compound & symmetry & functional & remark & formation energy referenced to the P-1 phases of PbHfSe$_3$ and PbTiSe$_3$ [meV/atom] \\
\hline
Pb$_2$HfTiSe$_6$ & P-1 & DFT-PBEsol & doubtful: the cell and its end members may not have kept one structure & 7.225 \\